Al$_{6}$P$_{5}$As (P3m1) / GFN1-xTB (tight binding) / single-crystal elastic constant C44: 31.12 GPa
TiRu (Pm-3m), using the HfRu cell parameters / AM05 / single-crystal elastic constant C44: 53.86 GPa / Poisson's ratio (Voigt–Reuss–Hill average): 0.231 / speed of sound (longitudinal, polycrystalline): 5.274 km/s / speed of sound (shear waves, polycrystal): 3.119 km/s / Debye temperature from elastic constants: 405.2 K
MgZnGe2O6 (R3) / MACE-MPA-0 (machine-learned potential) / single-crystal elastic constant C44: 48.76 GPa / Poisson's ratio (Voigt–Reuss–Hill average): 0.302 / speed of sound (longitudinal, polycrystalline): 6.899 km/s / speed of sound (shear waves, polycrystal): 3.676 km/s / Debye temperature from elastic constants: 563.7 K
GaAlAs$_{2}$ (P3m1) / PET-MAD-S 1.6 (machine-learned potential) / single-crystal elastic constant C44: 32.46 GPa
Sc$_{2}$Ga$_{2}$AlN$_{5}$ (R3m) / MACE-MPA-0 (machine-learned potential) / single-crystal elastic constant C44: 107.0 GPa / Poisson's ratio (Voigt–Reuss–Hill average): 0.260 / speed of sound (longitudinal, polycrystalline): 8.374 km/s / speed of sound (shear waves, polycrystal): 4.768 km/s / Debye temperature from elastic constants: 728.6 K
GaInSb2 (P3m1) / r2SCAN (remark: doubtful) / single-crystal elastic constant C44: 20.21 GPa / Poisson's ratio (Voigt–Reuss–Hill average): 0.329 / empirical Vickers hardness estimate: 2.738 GPa / speed of sound (longitudinal, polycrystalline): 3.583 km/s / speed of sound (shear waves, polycrystal): 1.809 km/s / Debye temperature from elastic constants: 190.0 K
HfZrMo$_{4}$N$_{6}$ (R3) / PET-OMat-S (machine-learned potential) / single-crystal elastic constant C44: 203.3 GPa
Ca2MgF6 (P-3m1) / PET-MAD-S 1.6 (machine-learned potential) / single-crystal elastic constant C44: 62.52 GPa / Poisson's ratio (Voigt–Reuss–Hill average): 0.328 / speed of sound (longitudinal, polycrystalline): 6.515 km/s / speed of sound (shear waves, polycrystal): 3.298 km/s / Debye temperature from elastic constants: 476.8 K
ScAlO$_{3}$ (R32) / MACE-MPA-0 (machine-learned potential) / single-crystal elastic constant C44: 88.81 GPa / Poisson's ratio (Voigt–Reuss–Hill average): 0.281 / speed of sound (longitudinal, polycrystalline): 9.113 km/s / speed of sound (shear waves, polycrystal): 5.029 km/s / Debye temperature from elastic constants: 766.1 K; vs experiment: ScAlO3 (perovskite, Pnma): longitudinal speed of sound 10.08 km/s (isotropic aggregate value), transverse speed of sound 5.72 km/s (isotropic aggregate)
WTaGe$_{2}$Si$_{2}$ (P4/mmm) / MACE-MPA-0 (machine-learned potential) / single-crystal elastic constant C44: 112.0 GPa / Poisson's ratio (Voigt–Reuss–Hill average): 0.232 / speed of sound (longitudinal, polycrystalline): 5.601 km/s / speed of sound (shear waves, polycrystal): 3.309 km/s / Debye temperature from elastic constants: 444.2 K
Hg$_{3}$SeTe$_{2}$ (P3m1) / PET-OMAD-S (machine-learned potential) / single-crystal elastic constant C44: 10.24 GPa / Poisson's ratio (Voigt–Reuss–Hill average): 0.373 / speed of sound (longitudinal, polycrystalline): 2.716 km/s / speed of sound (shear waves, polycrystal): 1.221 km/s / Debye temperature from elastic constants: 128.2 K
VWCAs (R3m) / PET-OMAD-S (machine-learned potential) / single-crystal elastic constant C44: 53.55 GPa / Poisson's ratio (Voigt–Reuss–Hill average): 0.350 / speed of sound (longitudinal, polycrystalline): 5.315 km/s / speed of sound (shear waves, polycrystal): 2.556 km/s / Debye temperature from elastic constants: 368.3 K
VW$_{2}$N$_{3}$ (P-6m2) / SevenNet-0 (machine-learned potential) / single-crystal elastic constant C44: 53.49 GPa / Poisson's ratio (Voigt–Reuss–Hill average): 0.371 / speed of sound (longitudinal, polycrystalline): 5.909 km/s / speed of sound (shear waves, polycrystal): 2.675 km/s / Debye temperature from elastic constants: 417.4 K
Hg$_{4}$S$_{3}$Se (P3m1) / r2SCAN (remark: doubtful) / single-crystal elastic constant C44: 11.99 GPa / Poisson's ratio (Voigt–Reuss–Hill average): 0.387 / speed of sound (longitudinal, polycrystalline): 3.131 km/s / speed of sound (shear waves, polycrystal): 1.343 km/s / Debye temperature from elastic constants: 150.8 K
Cu3Au-type Pt$_{3}$Sn / PBEsol / single-crystal elastic constant C44: 80.65 GPa / Poisson's ratio (Voigt–Reuss–Hill average): 0.363 / speed of sound (longitudinal, polycrystalline): 4.233 km/s / speed of sound (shear waves, polycrystal): 1.963 km/s / Debye temperature from elastic constants: 261.1 K
Pd (Fm-3m) / AM05 / single-crystal elastic constant C44: 77.36 GPa / Poisson's ratio (Voigt–Reuss–Hill average): 0.381 / speed of sound (longitudinal, polycrystalline): 4.744 km/s / speed of sound (shear waves, polycrystal): 2.083 km/s / Debye temperature from elastic constants: 287.4 K; vs experiment: C44 71.73 GPa (fcc, single crystal, 300 K, adiabatic), Poisson's ratio 0.39 (fcc), longitudinal speed of sound 4372 m/s (polycrystal, 293 K), transverse speed of sound 1900 m/s (fcc), Debye temperature 267 K
ScS (Fm-3m), using the LaS cell parameters / WC / single-crystal elastic constant C44: 17.54 GPa / Poisson's ratio (Voigt–Reuss–Hill average): 0.042
fcc Au / LDA / single-crystal elastic constant C44: 38.36 GPa / Poisson's ratio (Voigt–Reuss–Hill average): 0.438 / speed of sound (longitudinal, polycrystalline): 3.426 km/s / speed of sound (shear waves, polycrystal): 1.134 km/s / Debye temperature from elastic constants: 150.8 K; vs experiment: C44 42.4 GPa (cubic, single crystal, 298 K, adiabatic), Poisson's ratio 0.42 (hard drawn), longitudinal speed of sound 3.355 km/s (cubic, 0 K), transverse speed of sound 1.2 km/s (approximate), Debye temperature 164 K (calorimetric)
MgZnSe$_{2}$ (P3m1) / SevenNet-0 (machine-learned potential) / single-crystal elastic constant C44: 15.77 GPa / Poisson's ratio (Voigt–Reuss–Hill average): 0.335 / speed of sound (longitudinal, polycrystalline): 4.290 km/s / speed of sound (shear waves, polycrystal): 2.138 km/s / Debye temperature from elastic constants: 243.2 K
SrCaHf$_{2}$O$_{6}$ (P4/mmm) / MACE-MPA-0 (machine-learned potential) / single-crystal elastic constant C44: 66.03 GPa / Poisson's ratio (Voigt–Reuss–Hill average): 0.274 / speed of sound (longitudinal, polycrystalline): 6.444 km/s / speed of sound (shear waves, polycrystal): 3.596 km/s / Debye temperature from elastic constants: 494.6 K
Lu$_{2}$GaScS$_{6}$ (P-6m2) / MACE-MPA-0 (machine-learned potential) / single-crystal elastic constant C44: 31.97 GPa / Poisson's ratio (Voigt–Reuss–Hill average): 0.366 / speed of sound (longitudinal, polycrystalline): 4.734 km/s / speed of sound (shear waves, polycrystal): 2.175 km/s / Debye temperature from elastic constants: 257.3 K
GaBPAs (R3m) / PET-MAD-S 1.6 (machine-learned potential) / single-crystal elastic constant C44: 67.46 GPa / Poisson's ratio (Voigt–Reuss–Hill average): 0.211 / empirical Vickers hardness estimate: 10.65 GPa / speed of sound (longitudinal, polycrystalline): 6.467 km/s / speed of sound (shear waves, polycrystal): 3.915 km/s / Debye temperature from elastic constants: 502.8 K
InBP2 (R3m) / PET-OMat-S (machine-learned potential) / single-crystal elastic constant C44: 46.78 GPa / Poisson's ratio (Voigt–Reuss–Hill average): 0.265 / empirical Vickers hardness estimate: 6.768 GPa / speed of sound (longitudinal, polycrystalline): 5.738 km/s / speed of sound (shear waves, polycrystal): 3.244 km/s / Debye temperature from elastic constants: 407.7 K
CuPt-ordered In$_{2}$PAs (R3m) / MACE-MPA-0 (machine-learned potential) / single-crystal elastic constant C44: 20.63 GPa / Poisson's ratio (Voigt–Reuss–Hill average): 0.324 / empirical Vickers hardness estimate: 3.640 GPa / speed of sound (longitudinal, polycrystalline): 4.321 km/s / speed of sound (shear waves, polycrystal): 2.205 km/s / Debye temperature from elastic constants: 242.0 K